formula & system & method & remark & result \\
\hline
H$_{2}$F$_{3}$⁻-mediated Si–N bond breaking in the Si(NHSiH$_{3}$)(NH$_{2}$)$_{2}$-NH$_{2}$ cluster model of silicon nitride in water & extra explicit waters: 3, etchant: 1 M, mechanism: associative & PBE0-D3(BJ)/SMD//B3LYP-D4 & this method missed its lab check; the change with temperature is unreliable; ωB97M-V's Si-N barriers are far below those from measured etch rates & log10(k$_{Eyring}$/s⁻¹) per bond at 80 °C with 1 mol/L etchant 8.4 \\
Al-O bond scission by aqueous OH⁻ in Al(OH)$_{2}$(H$_{2}$O)-OSi(OH)$_{3}$ (a model cluster for Al silicate) & microsolvated by 3 additional H2O, c(etchant) = 1 mol/L, bond hydrolysis & ωB97M-V/C-PCM//B3LYP-D4 & this method missed its lab check; the change with temperature is unreliable; the metal has fewer neighbors than in many solids, so may react far more easily than its film; the metal may hold too few waters; ωB97M-V's barriers on metals are below measured ones; forms with a further bridge, which can be much lower, were left out & log10(k$_{Eyring}$/s⁻¹) per bond at 80 °C with 1 mol/L etchant 5.0 \\
the aqueous oxidation of the Si-H bond of Si-H on the dimer of a nine-atom cage cut from Si(100) and capped with H (a cluster model of silicon) by peracetic acid & 3 further explicit waters, etchant at 1 mol/L, one-step oxidation & LC-ωPBE-D3(BJ)/SMD//B3LYP-D4 & this method missed its lab check; the change with temperature is unreliable & log10(k$_{Eyring}$/s⁻¹) per bond at 80 °C with 1 mol/L etchant -11.4 \\
Ge–O scission by OH⁻(aq) in the Ge(OH)$_{3}$-OSiH$_{3}$ cluster representing the oxide of SiGe & extra explicit waters: 2, etchant: 1 M, mechanism: associative & r²SCAN-D4/SMD//B3LYP-D4 & this method missed its lab check; the change with temperature is unreliable & log10(k$_{Eyring}$/s⁻¹) per bond at 80 °C with 1 mol/L etchant 8.3 \\
reaction of H$_{3}$O⁺(aq) with the SiO$_{2}$ model cluster Si(OSiH$_{3}$)F$_{2}$-OSiH$_{3}$ that hydrolyzes the Si–O bond & no added explicit water, 1 mol L⁻¹ etchant, associative reaction path & PBE0-D3(BJ)/SMD//B3LYP-D4 & this method missed its lab check; the change with temperature is unreliable; with so few waters the barrier may be far off & log10(k$_{Eyring}$/s⁻¹) per bond at 80 °C with 1 mol/L etchant -3.8; log10(k$_{Eyring}$/s⁻¹) per bond at 160 °C with 1 mol/L etchant -1.9 \\
rupture of the Si–Si bond in SiH(SiH$_{3}$)F-SiH$_{3}$ (a cluster representing silicon) by hydrolysis in aqueous medium with NH$_{3}$ as promoter & extra explicit waters: 3, etchant: 1 M, mechanism: associative & LC-ωPBE-D3(BJ)/SMD//B3LYP-D4 & this method missed its lab check; the change with temperature is unreliable & log10(k$_{Eyring}$/s⁻¹) per bond at 80 °C with 1 mol/L etchant 2.2 \\
SiH(OSiH$_{3}$)(SiH$_{3}$)-SiH$_{3}$ cluster model of Si native oxide with its Si-Si bond oxidized by H$_{2}$O$_{2}$ and HF in aqueous solution & 1 mol dm⁻³ preassociated etchant, 3 further water molecules treated explicitly, oxidation in more than one elementary step & PBE0-D3(BJ)/SMD//B3LYP-D4 & this method missed its lab check; the change with temperature is unreliable & base-10 logarithm of the per-bond Eyring rate in s⁻¹ at 80 °C and a pre-associated etchant concentration of 1 mol L⁻¹ -2.6 \\
reaction [Al(OH)$_{3}$–OSi(OH)$_{3}$]⁻(aq) + HCl(aq) (Al–O cleavage, Al silicate cluster model) & via initial addition of the incoming ligand to the metal, 1 M etchant as a preformed complex, 3 added explicit waters & ωB97M-V/SMD//B3LYP-D4 & this method missed its lab check; the metal has fewer neighbors than in many solids, so may react far more easily than its film; the metal may hold too few waters; ωB97M-V's barriers on metals are below measured ones; forms with a further bridge, which can be much lower, were left out & base-10 logarithm of the per-bond Eyring rate in s⁻¹ at 25 °C and a pre-associated etchant concentration of 1 mol L⁻¹ 4.1 \\
cleavage of the Ge–O bond by H$_{3}$PO$_{4}$ in water for the Ge(OH)$_{3}$-OGe(OH)$_{3}$ cluster model of GeO$_{2}$ & 1 extra explicit H2O, 1 M etchant, associative mechanism & r²SCAN-D4/SMD//B3LYP-D4 & this method missed its lab check; the change with temperature is unreliable & log10(k$_{Eyring}$/s⁻¹) per bond at 80 °C with 1 mol/L etchant 7.4; log10(k$_{Eyring}$/s⁻¹) per bond at 160 °C with 1 mol/L etchant 7.0 \\
cleavage of the Si-N bond in Si(NH$_{2}$)$_{3}$-NH$_{2}$ (Si3N4 cluster model) by aqueous HF in the presence of H$_{3}$PO$_{4}$ & microsolvated by 3 additional H2O, c(preassociated etchant) = 1 mol/L, associative path & LC-ωPBE-D3(BJ)/SMD//B3LYP-D4 & this method missed its lab check; the change with temperature is unreliable; another of the molecules may react from a side branch more easily; ωB97M-V's Si-N barriers are far below those from measured etch rates & base-10 logarithm of the per-bond Eyring rate in s⁻¹ at 80 °C and a pre-associated etchant concentration of 1 mol L⁻¹ 6.7; base-10 logarithm of the per-bond Eyring rate in s⁻¹ at 160 °C and a pre-associated etchant concentration of 1 mol L⁻¹ 7.9 \\
cleavage of the Si–O bond by H$_{3}$PO$_{4}$ in water for the Si(OH)$_{3}$-OSiH$_{3}$ cluster model of SiO$_{2}$ & extra explicit waters: 6, etchant: 1 M, mechanism: associative & r²SCAN-D4/SMD//B3LYP-D4 & this method missed its lab check; the change with temperature is unreliable & log10(k$_{Eyring}$/s⁻¹) per bond at 80 °C with 1 mol/L etchant 1.3; log10(k$_{Eyring}$/s⁻¹) per bond at 160 °C with 1 mol/L etchant 1.6 \\
Ge(OH)F$_{2}$-GeH$_{3}$ + HO$_{2}$⁻ reaction (aqueous Ge-Ge oxidation, cluster model of Ge) & stepwise oxidation mechanism, 3 additional explicit waters, etchant concentration 1 mol/L & r²SCAN-D4/SMD//B3LYP-D4 & this method missed its lab check; the change with temperature is unreliable; B3LYP-D4 and ωB97M-V disagree, so the saddle may be misplaced; ωB97M-V's barriers for Ge and SiGe are far above those from measured etch rates & log10(k$_{Eyring}$/s⁻¹) per bond at 80 °C with 1 mol/L etchant 2.6 \\
Hf–O bond cleavage in Hf(OH)F$_{2}$-OHf(OH)$_{3}$ (a cluster model of HfO$_{2}$) by F⁻ in aqueous solution & 3 extra explicit H2O, [etchant] = 1 M, incoming ligand coordinates to the metal first & r²SCAN-D4/SMD//B3LYP-D4 & this method missed its lab check; the change with temperature is unreliable; the metal has fewer neighbors than in many solids, so may react far more easily than its film; the metal may hold too few waters; ωB97M-V's barriers on metals are below measured ones; forms with a further bridge, which can be much lower, were left out & log10(k$_{Eyring}$/s⁻¹) per bond at 80 °C with 1 mol/L etchant 2.7 \\
the aqueous oxidation of the Si-H bond of Si(OH)-H on an edge of a ten-atom cage cut from silicon and capped with H, as on a (100) face (a cluster model of silicon) by H2O2 with HCl & 3 further explicit waters, etchant at 1 mol/L, its parts already together, multistep oxidation & ωB97M-V/C-PCM//B3LYP-D4 & this method missed its lab check; the change with temperature is unreliable & base-10 logarithm of the per-bond Eyring rate in s⁻¹ at 80 °C and a pre-associated etchant concentration of 1 mol L⁻¹ -5.0 \\
aqueous Al-P scission with OH⁻ as the etching species (AlCl2(H2O)-PH2 cluster for AlP) & 3 additional explicit water molecules, 1 M etchant, hydrolysis & LC-ωPBE-D3(BJ)/SMD//B3LYP-D4 & this method missed its lab check; the change with temperature is unreliable; a lower path may exist; the metal has fewer neighbors than in many solids, so may react far more easily than its film; the metal may hold too few waters; ωB97M-V's barriers on metals are below measured ones & log10(k$_{Eyring}$/s⁻¹) per bond at 80 °C with 1 mol/L etchant 4.6 \\
bond-breaking attack by aqueous OH⁻, with N(CH$_{3}$)$_{4}$⁺ present, on the Si–O bond of the low-k SiOCH model cluster Si(CH$_{3}$)$_{2}$(OH)–OSiH$_{3}$ & microsolvated by 3 additional H2O, c(preassociated etchant) = 1 mol/L, associative path & PBE0-D3(BJ)/SMD//B3LYP-D4 & this method missed its lab check; the change with temperature is unreliable & base-10 logarithm of the per-bond Eyring rate in s⁻¹ at 80 °C and a pre-associated etchant concentration of 1 mol L⁻¹ 2.4 \\